First-principles data

Rh2 cluster adsorbed on monolayer MoS2, lowest-energy structure found, unreacted with the surface; HSE06+D3(BJ)//r²SCAN+rVV10 (remark: the same calculation in r2SCAN+rVV10 missed its lab check); energy gain per atom on clustering of isolated adatoms (positive if clustering is favorable) 0.26 eV; energy cost of splitting off one atom as an isolated adatom 0.52 eV; cluster binding energy per atom with respect to atoms in vacuum (> 0 if bound) 2.98 eV
Co3 supported on 4H-SiC(0001) with one H bonded to every surface Si atom, energetically lowest form found, including reactive binding to the surface; PBEsol (remark: the same calculation in r2SCAN+rVV10 missed its lab check; it reacts with the surface, and a lower structure may well be missing); energy gain per atom on clustering of isolated adatoms (positive if clustering is favorable) 0.60 eV; energy per metal atom referenced to the bulk phase of the metal 1.56 eV; cluster binding energy per atom with respect to atoms in vacuum (> 0 if bound) 4.26 eV
5-atom W cluster on TiN(111), with a full layer of O in the places of the next N, and H on one O in three, lowest-energy structure found, unreacted with the surface; PBEsol (remark: the same calculation in r2SCAN+rVV10 missed its lab check; rests on an intact structure that is metastable against reacting with the surface; an idealized termination); energy gain per atom on clustering of isolated adatoms (positive if clustering is favorable) 2.07 eV; energy cost of splitting off one atom as an isolated adatom 4.03 eV; energy per metal atom referenced to the bulk phase of the metal 3.42 eV; cluster binding energy per atom with respect to atoms in vacuum (> 0 if bound) 5.72 eV; fragmentation energy into adsorbed clusters of 3 and 2 atoms 6.26 eV
Rh2 cluster on a (101)-oriented α-cristobalite SiO2 substrate with an areal density of 4.9 Si-CH3/nm², lowest-energy structure found, unreacted with the surface; PBEsol (remark: the same calculation in r2SCAN+rVV10 missed its lab check; an atom lies within the surface; rests on an intact structure that is metastable against reacting with the surface); energy gain per atom on clustering of isolated adatoms (positive if clustering is favorable) 0.29 eV; energy cost of splitting off one atom as an isolated adatom 0.57 eV
4-atom Ag nanocluster on ML h-BN, lowest-energy structure found, unreacted with the surface; r²SCAN+rVV10 (remark: this method missed its lab check); energy gain per atom on clustering of isolated adatoms (positive if clustering is favorable) 1.19 eV; energy cost of splitting off one atom as an isolated adatom 1.97 eV; energy per metal atom referenced to the bulk phase of the metal 1.69 eV; cluster binding energy per atom with respect to atoms in vacuum (> 0 if bound) 1.48 eV; fragmentation energy into adsorbed clusters of 2 and 2 atoms 1.20 eV
In ad-cluster of 5 atoms on Ru(0001), lowest-energy structure found, unreacted with the surface; r²SCAN+rVV10 (remark: this method missed its lab check; a larger cell may hold a lower, longer shape; the program warned about an electronic state); energy gain per atom on clustering of isolated adatoms (positive if clustering is favorable) 0.13 eV; energy cost of splitting off one atom as an isolated adatom 0.23 eV
Co3 cluster adsorbed on the bare WC(0001) surface with W termination, lowest-energy structure found, unreacted with the surface; RPBE (remark: the same calculation in r2SCAN+rVV10 missed its lab check); energy gain per atom on clustering of isolated adatoms (positive if clustering is favorable) 0.09 eV; energy cost of splitting off one atom as an isolated adatom 0.35 eV; energy per metal atom referenced to the bulk phase of the metal 0.29 eV; cluster binding energy per atom with respect to atoms in vacuum (> 0 if bound) 4.06 eV
Ru2 cluster adsorbed on monolayer MoSe2, lowest-energy structure found, unreacted with the surface; HSE06+D3(BJ)//r²SCAN+rVV10 (remark: the same calculation in r2SCAN+rVV10 missed its lab check; rests on an intact structure that is metastable against reacting with the surface; the flat form isn't level); energy gain per atom on clustering of isolated adatoms (positive if clustering is favorable) 0.17 eV; energy cost of splitting off one atom as an isolated adatom 0.33 eV; cluster binding energy per atom with respect to atoms in vacuum (> 0 if bound) 2.55 eV
a 6-atom Ir cluster on bare GaN(10-10), lowest form found, unreacted with the surface; rev-vdW-DF2 (remark: the same calculation in r2SCAN+rVV10 missed its lab check; a larger cell may hold a lower, longer shape; rests on an intact structure that is metastable against reacting with the surface; the flat form isn't level); energy gain per atom on clustering of isolated adatoms (positive if clustering is favorable) 1.90 eV; energy cost of splitting off one atom as an isolated adatom 3.14 eV; energy per metal atom referenced to the bulk phase of the metal 1.85 eV; cluster binding energy per atom with respect to atoms in vacuum (> 0 if bound) 5.86 eV; fragmentation energy into adsorbed clusters of 4 and 2 atoms 3.21 eV; fragmentation energy into adsorbed clusters of 3 and 3 atoms 2.66 eV
a 3-atom Mo cluster on Si(111), with one H on each top Si atom, lowest form found, including any reaction with the surface; rev-vdW-DF2 (remark: the same calculation in r2SCAN+rVV10 missed its lab check; it reacts with the surface, and a lower structure may well be missing); energy gain per atom on clustering of isolated adatoms (positive if clustering is favorable) 1.17 eV; energy per metal atom referenced to the bulk phase of the metal 2.34 eV; cluster binding energy per atom with respect to atoms in vacuum (> 0 if bound) 4.42 eV
Au_4 cluster on the clean AlN(10-10) surface, lowest-energy structure found, unreacted with the surface; PBEsol (remark: the same calculation in r2SCAN+rVV10 missed its lab check; a larger cell may hold a lower, longer shape); energy gain per atom on clustering of isolated adatoms (positive if clustering is favorable) 0.85 eV; energy cost of splitting off one atom as an isolated adatom 1.36 eV; energy per metal atom referenced to the bulk phase of the metal 0.59 eV; cluster binding energy per atom with respect to atoms in vacuum (> 0 if bound) 3.15 eV; fragmentation energy into adsorbed clusters of 2 and 2 atoms 0.42 eV
Mo4 cluster adsorbed on monolayer MoTe2, lowest-energy structure found, unreacted with the surface; rev-vdW-DF2 (remark: the same calculation in r2SCAN+rVV10 missed its lab check; an atom lies within the surface; includes the cost of raising sunken adatoms to the surface); energy gain per atom on clustering of isolated adatoms (positive if clustering is favorable) -0.27 eV; energy cost of splitting off one atom as an isolated adatom 0.89 eV
Bi ad-cluster of 6 atoms on Ta(110), lowest-energy structure found, unreacted with the surface; RPBE (remark: the same calculation in r2SCAN+rVV10 missed its lab check; a larger cell may hold a lower, longer shape); energy gain per atom on clustering of isolated adatoms (positive if clustering is favorable) -0.03 eV; energy cost of splitting off one atom as an isolated adatom -0.19 eV; cluster binding energy per atom with respect to atoms in vacuum (> 0 if bound) 3.59 eV; fragmentation energy into adsorbed clusters of 4 and 2 atoms -0.30 eV; fragmentation energy into adsorbed clusters of 3 and 3 atoms -0.33 eV
5-atom titanium cluster supported on monolayer HfS2 in the 1T phase, lowest-energy structure found, unreacted with the surface; rev-vdW-DF2 (remark: the same calculation in r2SCAN+rVV10 missed its lab check); energy gain per atom on clustering of isolated adatoms (positive if clustering is favorable) -0.15 eV; energy cost of splitting off one atom as an isolated adatom 0.15 eV; energy per metal atom referenced to the bulk phase of the metal 0.85 eV; cluster binding energy per atom with respect to atoms in vacuum (> 0 if bound) 4.54 eV; fragmentation energy into adsorbed clusters of 3 and 2 atoms -0.55 eV
m-ZrO2(-111)-supported Cu_6 cluster (bare support), lowest-energy structure found, unreacted with the surface; rev-vdW-DF2 (remark: the same calculation in r2SCAN+rVV10 missed its lab check); energy gain per atom on clustering of isolated adatoms (positive if clustering is favorable) 1.27 eV; energy cost of splitting off one atom as an isolated adatom 1.87 eV; energy per metal atom referenced to the bulk phase of the metal 1.09 eV; cluster binding energy per atom with respect to atoms in vacuum (> 0 if bound) 2.51 eV; fragmentation energy into adsorbed clusters of 4 and 2 atoms 1.33 eV; fragmentation energy into adsorbed clusters of 3 and 3 atoms 2.29 eV
a 2-atom Ru cluster on bare wurtzite ZnO(10-10), lowest form found, unreacted with the surface; rev-vdW-DF2 (remark: the same calculation in r2SCAN+rVV10 missed its lab check; rests on an intact structure that is metastable against reacting with the surface); energy gain per atom on clustering of isolated adatoms (positive if clustering is favorable) 1.48 eV; energy cost of splitting off one atom as an isolated adatom 2.97 eV; energy per metal atom referenced to the bulk phase of the metal 3.30 eV; cluster binding energy per atom with respect to atoms in vacuum (> 0 if bound) 3.86 eV
4-atom Cu cluster on β-Si3N4(0001) with 6.0 Si-H and 6.0 NH per nm², lowest-energy structure found, unreacted with the surface; PBEsol (remark: the same calculation in r2SCAN+rVV10 missed its lab check; rests on an intact structure that is metastable against reacting with the surface); energy gain per atom on clustering of isolated adatoms (positive if clustering is favorable) 1.31 eV; energy cost of splitting off one atom as an isolated adatom 2.07 eV; energy per metal atom referenced to the bulk phase of the metal 1.83 eV; cluster binding energy per atom with respect to atoms in vacuum (> 0 if bound) 2.25 eV; fragmentation energy into adsorbed clusters of 2 and 2 atoms 0.90 eV
Co2 cluster adsorbed on monolayer WSe2, lowest-energy structure found, unreacted with the surface; rev-vdW-DF2 (remark: the same calculation in r2SCAN+rVV10 missed its lab check; an atom lies within the surface; rests on an intact structure that is metastable against reacting with the surface; the flat form isn't level); energy gain per atom on clustering of isolated adatoms (positive if clustering is favorable) 0.52 eV; energy cost of splitting off one atom as an isolated adatom 1.03 eV; energy per metal atom referenced to the bulk phase of the metal 2.58 eV; cluster binding energy per atom with respect to atoms in vacuum (> 0 if bound) 2.59 eV
clean α-Al2O3(0001) surface with an adsorbed Sn_4 cluster, lowest-energy structure found, unreacted with the surface; rev-vdW-DF2 (remark: the same calculation in r2SCAN+rVV10 missed its lab check; the flat form isn't level); energy gain per atom on clustering of isolated adatoms (positive if clustering is favorable) 0.95 eV; energy cost of splitting off one atom as an isolated adatom 1.20 eV; fragmentation energy into adsorbed clusters of 2 and 2 atoms 1.88 eV
Re_2 on graphene, lowest-energy structure found, unreacted with the surface; PBEsol (remark: the same calculation in r2SCAN+rVV10 missed its lab check); energy gain per atom on clustering of isolated adatoms (positive if clustering is favorable) 3.26 eV; energy cost of splitting off one atom as an isolated adatom 6.53 eV; energy per metal atom referenced to the bulk phase of the metal 5.43 eV; cluster binding energy per atom with respect to atoms in vacuum (> 0 if bound) 3.35 eV
Rh ad-cluster of 4 atoms on Cu(111), lowest-energy structure found, unreacted with the surface; RPBE (remark: the same calculation in r2SCAN+rVV10 missed its lab check); energy gain per atom on clustering of isolated adatoms (positive if clustering is favorable) 0.84 eV; energy cost of splitting off one atom as an isolated adatom 1.28 eV; energy per metal atom referenced to the bulk phase of the metal 1.16 eV; cluster binding energy per atom with respect to atoms in vacuum (> 0 if bound) 3.82 eV; fragmentation energy into adsorbed clusters of 2 and 2 atoms 1.57 eV
a 4-atom Pt cluster on bare tetragonal W2N(001), of the β-Mo2N type, lowest form found, unreacted with the surface; PBEsol (remark: the same calculation in r2SCAN+rVV10 missed its lab check; rests on an intact structure that is metastable against reacting with the surface; the surface is metastable, as it has a lower form); energy gain per atom on clustering of isolated adatoms (positive if clustering is favorable) -0.19 eV; energy cost of splitting off one atom as an isolated adatom 0.10 eV; energy per metal atom referenced to the bulk phase of the metal -0.24 eV; fragmentation energy into adsorbed clusters of 2 and 2 atoms 1.90 eV
Co_5 cluster on the clean ZrN(100) surface, lowest-energy structure found, unreacted with the surface; RPBE (remark: the same calculation in r2SCAN+rVV10 missed its lab check); energy gain per atom on clustering of isolated adatoms (positive if clustering is favorable) 0.83 eV; energy cost of splitting off one atom as an isolated adatom 1.48 eV; energy per metal atom referenced to the bulk phase of the metal 1.05 eV; cluster binding energy per atom with respect to atoms in vacuum (> 0 if bound) 3.30 eV; fragmentation energy into adsorbed clusters of 3 and 2 atoms 1.93 eV
Co ad-cluster of 2 atoms on Rh(111), lowest-energy structure found, unreacted with the surface; r²SCAN+rVV10 (remark: this method missed its lab check; the slab's magnetism may be an artefact); energy gain per atom on clustering of isolated adatoms (positive if clustering is favorable) 0.13 eV; energy cost of splitting off one atom as an isolated adatom 0.27 eV; cluster binding energy per atom with respect to atoms in vacuum (> 0 if bound) 3.95 eV
Ru_5 cluster on the bare (0001) surface of θ-TaN with Ta as the outermost layer, lowest-energy structure found, unreacted with the surface; PBEsol (remark: the same calculation in r2SCAN+rVV10 missed its lab check; a larger cell may hold a lower, longer shape); energy gain per atom on clustering of isolated adatoms (positive if clustering is favorable) -0.19 eV; energy cost of splitting off one atom as an isolated adatom -0.09 eV; energy per metal atom referenced to the bulk phase of the metal 0.05 eV; cluster binding energy per atom with respect to atoms in vacuum (> 0 if bound) 7.72 eV; fragmentation energy into adsorbed clusters of 3 and 2 atoms -0.14 eV
Ti ad-cluster of 2 atoms on W(110), lowest-energy structure found, unreacted with the surface; PBEsol (remark: the same calculation in r2SCAN+rVV10 missed its lab check); energy gain per atom on clustering of isolated adatoms (positive if clustering is favorable) 0.16 eV; energy cost of splitting off one atom as an isolated adatom 0.32 eV; energy per metal atom referenced to the bulk phase of the metal -0.18 eV; cluster binding energy per atom with respect to atoms in vacuum (> 0 if bound) 6.00 eV
a 2-atom Al cluster on bare monoclinic HfO2(-111), lowest form found, unreacted with the surface; PBEsol (remark: the same calculation in r2SCAN+rVV10 missed its lab check; rests on an intact structure that is metastable against reacting with the surface); energy gain per atom on clustering of isolated adatoms (positive if clustering is favorable) 0.17 eV; energy cost of splitting off one atom as an isolated adatom 0.35 eV
5-atom rhodium cluster supported on monolayer SnS2 in the 1T phase, lowest-energy structure found, unreacted with the surface; rev-vdW-DF2 (remark: the same calculation in r2SCAN+rVV10 missed its lab check; a much lower form may have been missed; rests on an intact structure that is metastable against reacting with the surface; a cluster reacted with the surface in this method; the flat form isn't level); energy gain per atom on clustering of isolated adatoms (positive if clustering is favorable) -0.25 eV; energy cost of splitting off one atom as an isolated adatom 0.44 eV; energy per metal atom referenced to the bulk phase of the metal 1.20 eV; cluster binding energy per atom with respect to atoms in vacuum (> 0 if bound) 4.92 eV
Mo2 cluster adsorbed on monolayer WS2, lowest-energy structure found, unreacted with the surface; r²SCAN+rVV10 (remark: this method missed its lab check); energy gain per atom on clustering of isolated adatoms (positive if clustering is favorable) 1.09 eV; energy cost of splitting off one atom as an isolated adatom 2.19 eV; energy per metal atom referenced to the bulk phase of the metal 4.08 eV; cluster binding energy per atom with respect to atoms in vacuum (> 0 if bound) 1.90 eV
Al ad-cluster of 6 atoms on Ag(111), lowest-energy structure found, unreacted with the surface; r²SCAN+rVV10 (remark: this method missed its lab check); energy gain per atom on clustering of isolated adatoms (positive if clustering is favorable) 0.80 eV; energy cost of splitting off one atom as an isolated adatom 1.17 eV; energy per metal atom referenced to the bulk phase of the metal 0.29 eV; cluster binding energy per atom with respect to atoms in vacuum (> 0 if bound) 3.44 eV; fragmentation energy into adsorbed clusters of 4 and 2 atoms 1.66 eV; fragmentation energy into adsorbed clusters of 3 and 3 atoms 1.80 eV
Pt ad-cluster of 4 atoms on Ir(111), lowest-energy structure found, unreacted with the surface; r²SCAN+rVV10 (remark: this method missed its lab check; a larger cell may hold a lower, longer shape); energy gain per atom on clustering of isolated adatoms (positive if clustering is favorable) 0.35 eV; energy cost of splitting off one atom as an isolated adatom 0.41 eV; energy per metal atom referenced to the bulk phase of the metal 0.59 eV; cluster binding energy per atom with respect to atoms in vacuum (> 0 if bound) 5.52 eV; fragmentation energy into adsorbed clusters of 2 and 2 atoms 0.79 eV
a 5-atom Ta cluster on bare TiC(100), lowest form found, unreacted with the surface; r²SCAN+rVV10 (remark: this method missed its lab check; rests on an intact structure that is metastable against reacting with the surface); energy gain per atom on clustering of isolated adatoms (positive if clustering is favorable) 0.97 eV; energy cost of splitting off one atom as an isolated adatom 0.83 eV; energy per metal atom referenced to the bulk phase of the metal 1.64 eV; cluster binding energy per atom with respect to atoms in vacuum (> 0 if bound) 6.66 eV; fragmentation energy into adsorbed clusters of 3 and 2 atoms 2.31 eV